{"compound": "amorphous Si3N4 with F and NH surface densities of 4.3 and 4.3 nm⁻², respectively", "system": "etch step (*N)SiF3 + H2O(g) → *NH + SiF3(OH)(g) (H2O breaking the last Si-N back bond; once the site has reacted with 2 HF), Si site with initial Si-F bond lengths of 1.57, 1.57 and 1.58 Å and Si-N of 1.68 Å, cleavage of the 1.68 Å bond, 1.16 nm² surface cell", "method": "r2SCAN+rVV10", "remark": "one patch of a glass that a learned potential made; one site of one small amorphous model; the reference surface relaxed to a lower form; the surface is metastable, as it has a lower form", "highest occupied level of the slab (before the step, relative to vacuum) [eV]": -6.39, "lowest unoccupied level of the slab (before the step, relative to vacuum) [eV]": -2.17}
{"compound": "(101)-oriented alpha-cristobalite SiO2 with a silanol number of 4.9 OH/nm2 (all single silanols)", "system": "reaction O-SiH2I* + NH2 → O-SiHI* + NH3 (hydrogen abstraction by a radical; following O-H* + SiH2I2 → O-SiH2I* + HI; the grafted Si is bonded to one O of the surface), 1.63 nm² supercell", "method": "r2SCAN+rVV10", "highest occupied level of the slab (after the step, with any gaseous product gone, relative to vacuum) [eV]": -5.68, "lowest unoccupied level of the slab (after the step, with any gaseous product gone, relative to vacuum) [eV]": -3.44, "change in the cell's outward dipole (after the step, with any gaseous product gone, from the surface before the step) [e Å]": -0.04}
{"compound": "CH3-Si(111) (every atop Si site bearing one CH3)", "system": "etch step (*Si)3Si(CH3) + H2O(g) → (*Si)2Si(CH3)(OH) + *SiH (H2O breaking the Si-Si back bond), 1.15 nm² surface cell", "method": "r2SCAN+rVV10", "remark": "its k-points omit Γ, so the gap may be too wide", "highest occupied level of the slab (before the step, relative to vacuum) [eV]": -4.10, "lowest unoccupied level of the slab (before the step, relative to vacuum) [eV]": -2.71}